PET-MAD-S 1.6 (machine-learned potential) gives trigonal C2SiW [P3m1, trigonal] a lowest optical phonon at the zone centre (negative if imaginary) of 167.4 cm⁻¹.
SevenNet-0 (machine-learned potential) predicts that tetragonal calcium zirconium tantalum oxide (Ca2ZrTaO6) [P4/mmm, tetragonal] has a lowest optical phonon at the zone centre (negative if imaginary) of -154.3 cm⁻¹.